| Compound | Symmetry | Theory | Remark | H2 dissociated-state energy with the fragments next to each other (r2SCAN meta-GGA) [eV] |
|---|---|---|---|---|
| ScTaGe4(102) | Amm2 | r2SCAN | on the first side of (102), next to Ge and Ta | -0.18 |